Computed values

| Compound | Symmetry | Case | Functional | Remark | Result | experiment |
|---|---|---|---|---|---|---|
| monoclinic Ga2InTe2Se | #8 | - | r²SCAN+D3(BJ) | - | ΔEf -0.5 eV atom⁻¹ | - |
| cubic Ni2GeO4 | #227 | biaxially strained by -1% in the (001) plane | HSE06 | - | theoretical band-gap energy 3.8 eV | - |
| monoclinic SnInCu10 | #12 | biaxially strained by -0.8% in the (010) plane | OFR2 | - | average DOS within approximately ±0.4 eV of the Fermi level 0.284 states/eV per atom | - |
| orthorhombic AuPtRhY | #47 | - | r2SCAN | - | density ρ 13.89 g/cm3; mean nearest-neighbor separation 2.878 Å; lattice parameter a 3.990 Å; lattice parameter b 4.149 Å; c-axis lattice parameter 4.215 Å; average distance from the Y site to its 12 nearest neighbors 2.913 Å | - |
| rhombohedral Mo2Ti3 | #166 | biaxially strained by +1% in the (0001) plane | PBEsol | - | average DOS within approximately ±0.2 eV of the Fermi level 1.270 states/eV per atom; energy difference ΔE with respect to the unstrained lattice 2.776 meV/atom; avg. in-plane stress (+ = tension) 2.880 GPa | - |
| Pb4ZnS3Se2 | I4mm | - | r2SCAN | - | density ρ 7.236 g/cm3; mean nearest-neighbor separation 2.660 Å; lattice parameter a 4.222 Å; c-axis lattice parameter 29.57 Å; average distance from the Zn site to its 6 nearest neighbors 2.801 Å | - |
| rhombohedral SrBaTe2 | #160 | - | PBEsol | - | lowest Γ-point phonon frequency excluding acoustic modes (imaginary reported as negative) 74.98 cm⁻¹; mean clamped-ion dielectric constant 6.173; n_avg (long-wavelength limit, mean over directions) 2.485; optical birefringence (extraordinary minus ordinary) 0.143 | - |
| monoclinic Zn2CdMgTe2S2 | #3 | - | r²SCAN+D3(BJ) | - | hole effective mass mh* harmonically averaged over directions 0.352 m_0; max. Γ phonon freq. (computed cell) 328.1 cm⁻¹ | - |
| hexagonal Ca2NI | #194 | biaxially strained by +3% in the (10-10) plane | r2SCAN | without LO-TO splitting | highest-frequency Γ mode without LO–TO splitting 459 cm⁻¹ | - |
| hexagonal TiO3 | #194 | - | MN15-L | - | average DOS within approximately ±0.2 eV of the Fermi level 0.123 states/eV per atom | - |
| monoclinic Pt2Si3Ge | #6 | - | PBEsol | - | V/N 16 A^3/atom | - |
| FeAlGe | P4/nmm | +2.25% shear strain between [110] and [001] | r2SCAN | - | lowest Γ-point phonon frequency excluding acoustic modes (imaginary reported as negative) 154.7 cm⁻¹ | - |
| rhombohedral TiIn2ZnO6 | #146 | -4.5% [0001] uniaxial strain | SCAN+rVV10 | - | energy difference ΔE with respect to the unstrained lattice 13.14 meV/atom; uniaxial stress σ (positive in tension) -7.917 GPa | - |
| trigonal LaH2I | #164 | - | r²SCAN+rVV10+SOC | - | theoretical lowest direct bandgap 2.930 eV | - |
| cubic AuMoZr2 | #225 | - | r²SCAN+D3(BJ)-ATM+SOC | - | V/N 19 A^3/atom | - |
| rhombohedral Ba3SeO6 | #148 | - | HSE06+BSE | - | binding energy of the lowest Q = 0 exciton 1.094 eV; n(589 nm) with excitonic effects 2.041 | - |
| tetragonal Cu3IrPt2 | #123 | - | LDA | - | average DOS within approximately ±0.2 eV of the Fermi level 1.222 states/eV per atom | - |
| tetragonal Pd2NbTa | #123 | - | r2SCAN | - | V/N 16 A^3/atom | - |
| rhombohedral Ga2ZnCa | #166 | - | HSE06 | - | theoretical band-gap energy 0.0 eV | - |
| tetragonal InCr4 | #87 | - | PBEsol | - | single-crystal elastic constant C33 373.7 GPa; single-crystal elastic constant C44 88.80 GPa; Voigt-Reuss-Hill Poisson ratio ν_VRH 0.329; polycrystalline P-wave velocity 6.229 km s⁻¹; transverse elastic wave velocity in the polycrystal 3.144 km s⁻¹; θD from the mean sound velocity 448.5 K | - |
| triclinic SeOF2 | #1 | - | rVV10 | without LO-TO splitting | highest-frequency Γ mode without LO–TO splitting 931 cm⁻¹ | - |
| BeAu2Br4 | I-42m | - | r2SCAN | - | electron effective mass m* 0.26 m_0 | - |
| In2Al3As5 | I-4m2 | at 3 GPa | HSE06 | - | lowest Γ-point phonon frequency excluding acoustic modes (imaginary reported as negative) 49.65 cm⁻¹ | - |
| La4Se3OAt4 | Cm | - | r²SCAN+D3(BJ) | - | ΔEf -2.2 eV atom⁻¹ | - |
| Au3In | Pmmn | - | optB88-vdW | - | average DOS within approximately ±0.2 eV of the Fermi level 0.321 states/eV per atom | - |
| trigonal Al3Ga2InN6 | #156 | - | PBEsol | - | ΔEf -0.9 eV atom⁻¹ | - |
| rhombohedral PtFeF6 | #148 | in the CuPtF6 lattice | PBEsol | - | net magnetization 0.5 μ_B/atom | - |
| tetragonal Al4Ag2MoNb | #115 | - | HSE06 | - | V/N 16 A^3/atom | - |
| tetragonal TiCuP2 | #129 | - | LDA | - | theoretical band-gap energy 0.0 eV | - |
| orthorhombic SnSrO2 | #59 | - | PBEsol | - | ΔEf -2.0 eV atom⁻¹ | - |
| cubic Ni2Si | #225 | - | r²SCAN+rVV10 | - | theoretical band-gap energy 0.0 eV | Ni2Si (Pnma): band gap = 0 eV (metallic, no gap) |
| hexagonal PdPt | #187 | - | rev-vdW-DF2 | - | V/N 15 A^3/atom | - |